First-principles data

| crystal | space group | system | theory | remark | result |
|---|---|---|---|---|---|
| transition state in the aqueous cleavage of the Si-O bond of Si(CH3)3-OSi(OH)3 (a cluster model of a silylated oxide or low-k film) by HF2⁻ with NH4⁺ | - | 3 further explicit waters, etchant at 1 mol/L, its parts already together, direct path with no adduct; at this point: Si-F forms, Si-O breaks and H transfer | ωB97M-V/SMD//B3LYP-D4 | - | Wiberg bond order (WBO) of the silicon–oxygen bond to the leaving group 0.34; IAO-derived charge of the silicon center 1.54 e; IAO charge on the leaving O -0.93 e; Wiberg index of the developing Si···F bond 0.36 |
| hydrogen–hafnium neutral-atom pair in isolation | - | lowest-energy state found, with respect to the isolated atoms | scalar-relativistic CCSD(T) | not checked against measurements; lacks spin-orbit coupling, which matters here | interatomic potential energy U(r) at r = 1 Å 8.499 eV; interatomic potential energy U(r) at r = 1.1 Å 4.458 eV; interatomic potential energy U(r) at r = 1.2 Å 1.770 eV; interatomic potential energy U(r) at r = 1.3 Å -0.030 eV; interatomic potential energy U(r) at r = 1.4 Å -1.213 eV |
| wurtzite AlN | #186 | Ti substituting for Al (Ti_Al), q = +1, defect density 1×10²⁰ cm⁻³, without phonon-carrier scattering, orientational average | HSE06 (partly with r²SCAN force constants) + T-matrix and Boltzmann transport | the same calculation in r2SCAN missed its lab check on dopants that give free carriers | lattice thermal conductivity at room temperature with defect scattering from the mass difference only 256 W/(m K) |
| Σ53 (720)[001] symmetric tilt grain boundary in fcc Ir | - | - | r²SCAN | - | largest interstitial void radius, measured to the nearest nucleus 2.32 Å |
| bare Si(001)-2×1 | - | band of the antisymmetric N-H stretch of NH2 bonded to Si (one mode per cell) at the reacting site after the step NH3(g) → NH2* + H* (at the two atoms of one dimer (bare Si and bare Si)), in-plane cell area of 2.4 nm² | r²SCAN+rVV10 | the product may have lower forms | average interatomic distance in the bonds that stretch 1.010 Å; interatomic force constant along the bond axis, from the Cartesian Hessian 42.5 eV/Å² |
| a-InGaZnO (In:Ga:Zn = 3:1:1) | - | O atom (bonded to 2 Ga at 1.78 to 1.80 Å), quenched, defect-free, sample ID 3 | r²SCAN with semicore states | such values missed their lab check; a learned potential made the glass; the sign means little, as η is near 1 | C_Q(¹⁷O) -5.15 MHz |
| a-InGaZnO (In:Ga:Zn = 2:1:1) | - | O atom (bonded to 2 In, 1 Ga and 1 Zn; 3.49 Å from the defect) at an O vacancy (charge +2; the missing O was bonded to 2 Ga and 1 Zn; nearest metals Zn at 2.0 Å, Ga at 2.2 Å, Ga at 2.3 Å, Ga at 2.5 Å and Ga at 3.3 Å) | r²SCAN | not checked against measurements; a learned potential made the glass; without the cell's charged background, about 0.2 eV higher per unit of positive charge; with the core hole its sign may differ | initial-state ΔBE(O 1s) vs. the O mean in the defect-free film 0.35 eV; initial-state chemical shift of the O 1s XPS binding energy from the same atom's defect-free value 0.23 eV |
| gas-phase reaction Mg(OAc)2 → Mg(OAc) + OAc | - | - | ωB97M(2)//PBE0-D3(BJ) | not checked against measurements | bond dissociation enthalpy at 298 K 530.2 kJ mol⁻¹ |